Crystal, Symmetry, Case, Method, Remark, Average carrier speed at the Fermi level [×10⁵ m/s]
LaPtSi2, Cmcm, "r2SCAN structure, axes c < a < b", PBEsol, -, 6.63
CrB-type NiB, -, "r²SCAN meta-GGA geometry, axes labelled b, c, a from longest to shortest", PBEsol, -, 5.36
Rb2Hg7, "P-3m1, #164", at the r2SCAN equilibrium geometry, r2SCAN, -, 7.15
Li2LaTa2O7, "I4/mmm, #139", at the r2SCAN equilibrium geometry, r2SCAN, -, 5.48
epsilon-AuSn2, -, "crystal structure from r²SCAN, cell edges a, b, c in order of increasing length", PBEsol, -, 6.44
Pt2In3, "P-3m1, #164", at the r2SCAN equilibrium geometry, PBEsol, -, 10.1
LuCoC2, "Amm2, #38", "crystal structure from r²SCAN, cell edges a, b, c in order of increasing length", HSE06, -, 3.52
BaPt2, Fd-3m, r2SCAN structure, HSE06, -, 4.54
MgAg2In, "Fm-3m, #225", at the r2SCAN equilibrium geometry, r2SCAN, the lattice has imaginary phonons at 295 K in one or more functionals, 14.7
BaRhIn2, "Cmcm, #63", "r²SCAN meta-GGA geometry, axes labelled b, c, a from longest to shortest", PBEsol, -, 5.69
LiMg2Ga, "Fm-3m, #225", at the r2SCAN equilibrium geometry, r²SCAN with spin–orbit coupling, -, 7.00
HfRe2, "P63/mmc, #194", at the r2SCAN equilibrium geometry, r2SCAN, -, 4.45
Sc3As2, "Pnma, #62", r2SCAN-optimized geometry with lattice parameters b < a < c, HSE06, -, 2.84
Heusler Ni2CuSn, -, at the r2SCAN equilibrium geometry, LAK, the lattice has imaginary phonons at 295 K in one or more functionals, 6.77
P-Ti3AlC, -, at the r2SCAN equilibrium geometry, PBEsol, the lattice has imaginary phonons at 295 K in one or more functionals, 3.07
TaNiP, "Pnma, #62", r2SCAN-optimized geometry with lattice parameters b < a < c, r2SCAN, -, 4.70